* LiCa2MnH6 (Fm-3m): r²SCAN enthalpy of formation -0.54 eV per atom
* Ca2CuZn (P63/mmc): r²SCAN+rVV10 cell volume per atom 27.3 Å³/atom